Computed values

| Compound | Space group | Case | Functional | Result | experiment |
|---|---|---|---|---|---|
| Mn5FeC3 | Pmn21, no. 31 | - | r²SCAN | D_calc 6.53 g/cc; energy relative to competing phases 26 meV per atom; energy of cohesion 4.89 eV atom⁻¹; DOS at E_F 0.38 per eV per atom | - |
| As2P12Se6 | P1, no. 1 | - | r²SCAN+D4 | D_calc 3.22 g/cc; energy relative to competing phases 34 meV per atom | - |
| SnGeTe2 | R3m, no. 160 | - | r²SCAN+rVV10 | D_calc 6.27 g/cc; energy of cohesion 3.28 eV atom⁻¹ | - |
| CsK2P | Fm-3m, no. 225 | - | r²SCAN+rVV10 | D_calc 3.09 g/cc; energy relative to competing phases -4 meV per atom; energy of cohesion 1.90 eV atom⁻¹ | - |
| LiZnSi | P-6m2, no. 187 | - | r²SCAN | D_calc 3.65 g/cc; energy relative to competing phases 16 meV per atom; energy of cohesion 2.77 eV atom⁻¹; DOS at E_F 0.15 per eV per atom | - |
| Hf2Nb2S5 | P3m1, no. 156 | - | r²SCAN+rVV10 | D_calc 7.46 g/cc; energy relative to competing phases 70 meV per atom; energy of cohesion 6.16 eV atom⁻¹; DOS at E_F 0.24 per eV per atom | - |
| K4ScCr2F12 | I41, no. 80 | - | r²SCAN+U | D_calc 3.11 g/cc | - |
| Ba2CoTaO6 | I4/mmm, no. 139 | - | r²SCAN+U | D_calc 7.61 g/cc | - |
| KCeIO6 | P312, no. 149 | NSP calculation | r²SCAN | D_calc 4.22 g/cc; energy of cohesion 4.25 eV atom⁻¹ | - |
| I-Cu2WS4 | - | - | r²SCAN+rVV10 | D_calc 4.96 g/cc; energy relative to competing phases 39 meV per atom; energy of cohesion 4.66 eV atom⁻¹ | - |
| LiCrS2 | P-3m1, no. 164 | - | GGA-PBEsol | D_calc 3.44 g/cc | density 3.26 g/cm³ (ordered NiAs type, X-ray density, X-ray diffraction) |
| Ti3AlH | Pm-3m, no. 221 | - | r²SCAN | D_calc 4.24 g/cc; energy relative to competing phases -20 meV per atom; energy of cohesion 4.40 eV atom⁻¹; DOS at E_F 0.80 per eV per atom | - |
| Mn2IBrCl2 | R3m, no. 160 | - | r²SCAN+rVV10 | D_calc 4.10 g/cc; energy relative to competing phases 36 meV per atom; energy of cohesion 3.39 eV atom⁻¹ | - |
| K2Ba2W3O12 | C2, no. 5 | - | r²SCAN | D_calc 5.35 g/cc; energy relative to competing phases 59 meV per atom; energy of cohesion 5.99 eV atom⁻¹ | - |
| U2Cr | P6/mmm, no. 191 | - | r²SCAN | D_calc 17.28 g/cc; energy relative to competing phases 100 meV per atom; energy of cohesion 4.71 eV atom⁻¹; DOS at E_F 1.00 per eV per atom | - |
| Sr2Ir3Zn | P63/mmc, no. 194 | - | r²SCAN | D_calc 11.74 g/cc; energy of cohesion 4.71 eV atom⁻¹; DOS at E_F 0.667 per eV per atom | - |
| LuBiO3 | Pna21, no. 33 | - | r²SCAN | D_calc 9.69 g/cc; energy relative to competing phases 36 meV per atom; energy of cohesion 5.56 eV atom⁻¹ | - |
| YScB4 | P6/mmm | - | r²SCAN | D_calc 4.43 g/cc; energy relative to competing phases 14 meV per atom; energy of cohesion 6.24 eV atom⁻¹; DOS at E_F 0.29 per eV per atom | - |
| FrSrSb | Pnma, no. 62 | - | r²SCAN+rVV10 | D_calc 5.42 g/cc; energy relative to competing phases 16 meV per atom | - |
| Th2IrN2 | I4/mmm, no. 139 | - | r²SCAN | D_calc 11.60 g/cc; energy relative to competing phases 436 meV per atom; energy of cohesion 6.83 eV atom⁻¹; DOS at E_F 0.57 per eV per atom | - |
| Ba8Fe3N8 | C2/m, no. 12 | - | r²SCAN | D_calc 5.43 g/cc; energy relative to competing phases 38 meV per atom; energy of cohesion 4.30 eV atom⁻¹; DOS at E_F 0.17 per eV per atom | - |
| La3Ir5Si | C2/m, no. 12 | - | GGA-PBE | D_calc 13.64 g/cc; energy relative to competing phases 49 meV per atom; energy of cohesion 6.77 eV atom⁻¹; DOS at E_F 0.62 per eV per atom | - |
| Sc2CoIr5B2 | P4/mbm | - | r²SCAN | D_calc 14.25 g/cc; energy of cohesion 6.83 eV atom⁻¹ | - |
| BaHgSnS4 | Ama2 | - | GGA-PBE | D_calc 4.74 g/cc; energy relative to competing phases -23 meV per atom; energy of cohesion 3.37 eV atom⁻¹ | BaHgSnS4 (phase not stated): density 4.96 g/cm³ (orthorhombic, experimental density) |
| Hf4B4Bi3 | P-3m1, no. 164 | - | r²SCAN+rVV10 | D_calc 12.24 g/cc; energy relative to competing phases 115 meV per atom; energy of cohesion 6.01 eV atom⁻¹; DOS at E_F 0.43 per eV per atom | - |
| GdPt3Cd4 | Immm, no. 71 | - | r²SCAN | D_calc 12.16 g/cc; energy relative to competing phases 70 meV per atom; energy of cohesion 3.71 eV atom⁻¹; DOS at E_F 0.46 per eV per atom | - |
| Sm2WSiO8 | I-4m2, no. 119 | - | r²SCAN | D_calc 6.30 g/cc; energy relative to competing phases 60 meV per atom | - |
| Ca2EuWO6 | R3, no. 146 | - | r²SCAN | D_calc 6.32 g/cc; energy relative to competing phases 28 meV per atom; energy of cohesion 6.16 eV atom⁻¹ | - |
| LiSnTeI | P4/mmm, no. 123 | - | r²SCAN+rVV10 | D_calc 5.27 g/cc; energy relative to competing phases 27 meV per atom; energy of cohesion 3.06 eV atom⁻¹ | - |
| RbKCu2F6 | P4/mcc, no. 124 | - | r²SCAN | D_calc 4.43 g/cc; energy relative to competing phases 0 meV per atom; energy of cohesion 3.85 eV atom⁻¹ | - |
| LuCoSi | P63/mmc, no. 194 | - | r²SCAN | D_calc 8.99 g/cc; energy relative to competing phases 151 meV per atom; energy of cohesion 5.14 eV atom⁻¹; DOS at E_F 0.76 per eV per atom | - |
| MgAl2S4 | I-4 | - | r²SCAN | D_calc 2.21 g/cc; energy relative to competing phases 6 meV per atom; energy of cohesion 4.35 eV atom⁻¹ | - |